Computed values

According to PET-MAD-S 1.6+D3(BJ) (machine-learned potential), In$_{7}$NP$_{6}$ in No. 119 (remark: without LO-TO splitting) has an ω$_{max}$(Γ) of 427 1/cm.
At the SevenNet-l3i5 (machine-learned potential) level, Ag3VS3Te in R3m (remark: without LO-TO splitting) shows an ω$_{max}$(Γ) of 404 1/cm.